DFT results

Calculations on the (100) face of HoTiGe (holmium titanium germanide) (P4/nmm, tetragonal) (d_slab = 4.0 Å) with r2SCAN meta-GGA yield a density of electronic states g(E) within roughly 0.2 eV on either side of the Fermi level of 1.328 states/eV per atom, a spin polarization P close to the Fermi level of -51.17 % and a highest spin moment of any atom of 3.744 μB.

Calculations on the (001) face of intermetallic MgCo4Sn6 (I-42m, tetragonal) (d_slab = 4.7 Å) with DFT-LDA (remark: doubtful) yield a density of electronic states g(E) within roughly 0.2 eV on either side of the Fermi level of 1.313 states/eV per atom.

With DFT (PBEsol), we obtain for the (110) surface of Au2GeBi2 (P-1) (7.7 Å film) a density of electronic states g(E) within roughly 0.2 eV on either side of the Fermi level of 0.399 states/eV per atom.

Calculations on the (100) surface of YAu2Ga2 (I4/mmm) (7.9 Å film) with r2SCAN+SOC yield a density of electronic states g(E) within roughly 0.2 eV on either side of the Fermi level of 0.538 states/eV per atom.

With r2SCAN meta-GGA, we obtain for Ca3Ga2Ge2 (calcium gallium germanide) (Immm, orthorhombic) a density of electronic states g(E) within roughly 0.2 eV on either side of the Fermi level of 0.236 states/eV per atom.

With DFT (PBEsol), we obtain for the (10-10) face of intermetallic Ni2InGa2 (P-3m1, trigonal) (d_slab = 11.0 Å) a density of electronic states g(E) within roughly 0.2 eV on either side of the Fermi level of 0.462 states/eV per atom.

Calculations on the (110) surface of Mg3Zn2Sn (P4/mmm) (9.4 Å film) with r2SCAN+SOC yield a density of electronic states g(E) within roughly 0.2 eV on either side of the Fermi level of 0.333 states/eV per atom.

With HISS, we obtain for a (100) thin film of Ti2RuSi2 (titanium ruthenium silicide) (thickness ≈ 9 Å, indices referred to the ordered cell, V substituted for the outermost Ti) a density of electronic states g(E) within roughly 0.2 eV on either side of the Fermi level of 0.496 states/eV per atom.

Calculations on CoAsS (Pmn21, orthorhombic) with DFT (PBEsol) yield a density of electronic states g(E) within roughly 0.2 eV on either side of the Fermi level of 0.088 states/eV per atom.

With DFT (PBEsol), we obtain for the (11-20) face of CoRhF6 (cobalt rhodium fluoride) (R-3, rhombohedral) (d_slab = 5.0 Å) a density of electronic states g(E) within roughly 0.2 eV on either side of the Fermi level of 0.628 states/eV per atom, a spin polarization P close to the Fermi level of -92.46 % and a highest spin moment of any atom of 2.719 μB.

Calculations on YAuSi (yttrium gold silicide) (P63mc, hexagonal) with DFT (PBEsol) yield a density of electronic states g(E) within roughly 0.2 eV on either side of the Fermi level of 0.441 states/eV per atom.

With WC, we obtain for the (100) face of Ti3InN (titanium indium nitride) (C2/m, monoclinic) (d_slab = 4.4 Å) a density of electronic states g(E) within roughly 0.2 eV on either side of the Fermi level of 1.140 states/eV per atom.

With r2SCAN meta-GGA, we obtain for the (100) face of intermetallic Ni2AuZn (I-4m2, tetragonal) (d_slab = 3.7 Å) a density of electronic states g(E) within roughly 0.2 eV on either side of the Fermi level of 0.953 states/eV per atom.

Calculations on the (110) face of wolframite-type FeMoO4 (d_slab = 3.6 Å) with DFT (PBEsol) yield a density of electronic states g(E) within roughly 0.2 eV on either side of the Fermi level of 0.480 states/eV per atom, a spin polarization P close to the Fermi level of -99.92 % and a highest spin moment of any atom of 3.234 μB.

With HSE06 hybrid DFT, we obtain for intermetallic FeCoPt (I4mm, tetragonal) a density of electronic states g(E) within roughly 0.2 eV on either side of the Fermi level of 0.349 states/eV per atom, a spin polarization P close to the Fermi level of -39.87 % and a highest spin moment of any atom of 3.368 μB.

With HSE06 hybrid DFT, we obtain for NiBiTe (nickel bismuth telluride) (P3m1, trigonal) a density of electronic states g(E) within roughly 0.2 eV on either side of the Fermi level of 0.326 states/eV per atom and a mean Fermi velocity ⟨v_F⟩ of 8.963 10⁵ m/s.

Calculations on the (10-11) surface of Ti7Cr6 (R-3m) (8.2 Å film) with r2SCAN meta-GGA yield a density of electronic states g(E) within roughly 0.2 eV on either side of the Fermi level of 1.165 states/eV per atom.

Calculations on the (0001) face of intermetallic MnIr2Al4 (R-3m, rhombohedral) (d_slab = 20.1 Å) with rev-vdW-DF2 yield a density of electronic states g(E) within roughly 0.2 eV on either side of the Fermi level of 0.439 states/eV per atom, a spin polarization P close to the Fermi level of -38.64 % and a highest spin moment of any atom of 3.010 μB.

Calculations on the (100) face of Ta2WSi2 (tantalum tungsten silicide) (P4/mbm, tetragonal) (d_slab = 13.1 Å) with HSE06 hybrid DFT yield a density of electronic states g(E) within roughly 0.2 eV on either side of the Fermi level of 0.292 states/eV per atom.

Calculations on a (10-10) thin film of intermetallic ScZr2Zn6 (film thickness ca. 13 Å, Miller–Bravais indices {11-20} in the hexagonal parent, In substitution at the outermost Zn positions) with HISS yield a density of electronic states g(E) within roughly 0.2 eV on either side of the Fermi level of 0.498 states/eV per atom.

With r2SCAN+D3(BJ), we obtain for an isolated sheet of Ta2CrS5Se (Cm, monoclinic) (2 layers thick) a density of electronic states g(E) within roughly 0.2 eV on either side of the Fermi level of 0.362 states/eV per atom, a spin polarization P close to the Fermi level of -100 % and a highest spin moment of any atom of 2.265 μB.

Calculations on the (11-20) face of intermetallic Co2NiAl3 (P3m1, trigonal) (d_slab = 5.4 Å) with HISS yield a density of electronic states g(E) within roughly 0.2 eV on either side of the Fermi level of 0.313 states/eV per atom, a spin polarization P close to the Fermi level of 23.85 % and a highest spin moment of any atom of 1.950 μB.

With DFT (PBEsol), we obtain for the (100) surface of Ag8Cu (P-1) (9.4 Å film) a density of electronic states g(E) within roughly 0.2 eV on either side of the Fermi level of 0.271 states/eV per atom.

Calculations on the (101) face of Y2NiAl4Si2 (yttrium nickel aluminum silicide) (I4/mmm, tetragonal) (d_slab = 8.0 Å) with HSE06 hybrid DFT (remark: doubtful) yield a density of electronic states g(E) within roughly 0.2 eV on either side of the Fermi level of 0.359 states/eV per atom.